| Crystal | Symmetry | Functional | Density [g/cm³] | Energy above competing phases [meV/atom] | States at Fermi level [per eV per atom] |
|---|---|---|---|---|---|
| Dy2SbO2 | I4/mmm | r2SCAN | 8.17 | -40 | 0.12 |